We ran r²SCAN on Pt2SnSe3 (No. 164) and found that its Im ε_inter at ħω = 3 eV is 14 and its Im ε_inter at ħω = 5 eV is 7.3.